DFT results

formula, system, method, remark, result
bare W(110), "reaction HfCp(NMe2)3 → Hf(C5H5)(NMe2)2* + NMe2* (HfCp(NMe2)3 = (cyclopentadienyl)tris(dimethylamido)hafnium) at a full inhibitor layer of 2,2,6,6-tetramethyl-3,5-heptanedione (enol) (bound by Hthd → C11H19O2* + ½ H2; 1.3 per nm²), 1.48 nm² cell, gas at 10 Pa", transition-state theory on rev-vdW-DF2//r²SCAN+rVV10, "not checked against measurements; from a constrained structure, not a true saddle; the inhibitors move aside, over an unknown barrier; with estimated vibrations", log10 of the rate constant of the reaction from the adsorbed state in s⁻¹ (250 °C) -23.2
amorphous SiO2 with 4.1 OH per nm², "reaction O-[C5H13O2Si]* + Ru(EtCp)2 → O-Ru(EtCp)* + [C5H13O2Si]EtCp (Ru(EtCp)2 = bis(ethylcyclopentadienyl)ruthenium) at a full inhibitor layer of trimethoxy(propyl)silane (bound by Si(nPr)(OMe)3 + H* → SiC5H13O2* + CH4O; 2.8 per nm²), less one molecule per cell,, 1.45 nm² cell, gas at 10 Pa", transition-state theory on ωB97M-V//r²SCAN+rVV10, "not checked against measurements; from a constrained structure, not a true saddle; one patch of a glass that a learned potential made; the slab has a lower form; with estimated vibrations", log10 of the rate constant of the reaction from the adsorbed state in s⁻¹ (250 °C) -41.3
bare Ru(0001) slab, "reaction [C11H19O2]* + HfCp(NMe2)3 → NMe2* + [C11H19O2]Hf(C5H5)(NMe2)2* (HfCp(NMe2)3 = (cyclopentadienyl)tris(dimethylamido)hafnium) at a full inhibitor layer of 2,2,6,6-tetramethyl-3,5-heptanedione (enol) (bound by Hthd → C11H19O2* + ½ H2; 1.9 per nm²), 1.57 nm² periodic slab, gas held at 10 Pa", transition-state theory on rev-vdW-DF2//r²SCAN+rVV10, "not checked against measurements; from a constrained structure, not a true saddle; with estimated vibrations", log10 of the rate constant of the reaction from the adsorbed state in s⁻¹ (250 °C) -20.2
"amorphous Si3N4 film surface with NH2 and NH site densities of 4.3 and 4.3 nm⁻², respectively", "reaction N-H* + AsH3 → N-AsH2* + H2, 1.16 nm² periodic slab, gas held at 10 Pa", transition-state theory on ωB97M-V//r²SCAN+rVV10, r2SCAN+rVV10 missed its lab check on sticking probabilities; its edge-sharing tetrahedra may be unusually reactive; one patch of a glass that a learned potential made; the saddle covers only part of the step; the slab has a lower form, log10 of the rate constant of the reaction from the adsorbed state in s⁻¹ (250 °C) -12.3
amorphous Al2O3 with 7.2 OH/nm², "reaction O-[C2H5]* + MoO2Cl2 → O-MoO2Cl* + [C2H5]Cl at a full inhibitor layer of iodoethane (bound by EtI + H* → C2H5* + HI; 4.5 per nm²), 1.11 nm² periodic slab, gas held at 10 Pa", transition-state theory on rev-vdW-DF2//r²SCAN+rVV10, "not checked against measurements; from a constrained structure, not a true saddle; one patch of a glass that a learned potential made; the slab has a lower form; with estimated vibrations", log10 of the rate constant of the reaction from the adsorbed state in s⁻¹ (400 °C) 2.0
amorphous HfO2 with 6.7 OH/nm², "reaction O-H* + Hf(MeCp)2Me(OMe) → O-Hf(MeCp)2Me* + MeOH (Hf(MeCp)2Me(OMe) = methoxo(methyl)bis(methylcyclopentadienyl)hafnium) at a full inhibitor layer of acetylacetone (enol) (bound by Hacac + OH* → C5H7O2* + H2O; 3.3 per nm²), 1.19 nm² periodic slab, gas held at 10 Pa", transition-state theory on ωB97M-V//r²SCAN+rVV10, "not checked against measurements; a higher saddle may lie on the way; a lower path may exist; a spectator ligand has slipped on or left its metal; a surface atom is drawn up, over an unknown barrier; an unconfirmed saddle; one patch of a glass that a learned potential made; with estimated vibrations", log10 of the rate constant of the reaction from the adsorbed state in s⁻¹ (250 °C) -23.4
bare Cu(111) slab, "reaction RuCp2 → Ru(C5H5)* + C5H5* (RuCp2 = bis(cyclopentadienyl)ruthenium), 0.88 nm² periodic slab, gas held at 10 Pa", transition-state theory on optB88-vdW//r²SCAN+rVV10, r2SCAN+rVV10 missed its lab check on sticking probabilities; the saddle may be that of another motion; with estimated vibrations, log10 of the rate constant of the reaction from the adsorbed state in s⁻¹ (250 °C) -12.0
amorphous Ta2O5 with 4.7 OH per nm², "reaction O-[C5H13O2Si]* + HfCl4 → O-HfCl3* + [C5H13O2Si]Cl at a full inhibitor layer of trimethoxy(propyl)silane (bound by Si(nPr)(OMe)3 + H* → SiC5H13O2* + CH4O; 1.6 per nm²), less one molecule per cell,, 1.27 nm² cell, gas at 10 Pa", transition-state theory on HSE06-D3(BJ)//r²SCAN+rVV10, not checked against measurements; one patch of a glass that a learned potential made; the slab has a lower form; with estimated vibrations, log10 of the rate constant of the reaction from the adsorbed state in s⁻¹ (250 °C) -11.3
clean TiN(100) surface, "reaction RuCp2 → C10H9Ru* + H* (by C-H scission, with the H going to the surface's N; RuCp2 = bis(cyclopentadienyl)ruthenium) at a full inhibitor layer of butylphosphonic acid (bound by BuPO3H2 → PC4H10O3* + ½ H2; 5.6 per nm²), 1.78 nm² periodic slab, gas held at 10 Pa", transition-state theory on optB88-vdW//r²SCAN+rVV10, "not checked against measurements; a surface atom is drawn up, over an unknown barrier; from a constrained structure, not a true saddle; its electronic state is in doubt; with estimated vibrations", log10 of the rate constant of the reaction from the adsorbed state in s⁻¹ (250 °C) -127.6
bare Mo(110), "reaction SiH2(NEt2)2 → C8H21N2Si* + H* (by C-H scission; SiH2(NEt2)2 = bis(diethylamino)silane) at a full inhibitor layer of (dimethylamino)trimethylsilane (bound by SiMe3(NMe2) → SiC5H14N* + ½ H2; 2.0 per nm²), 1.54 nm² cell, gas at 10 Pa", transition-state theory on rev-vdW-DF2//r²SCAN+rVV10, "not checked against measurements; the inhibitors move aside, over an unknown barrier; with estimated vibrations", log10 of the rate constant of the reaction from the adsorbed state in s⁻¹ (250 °C) 2.8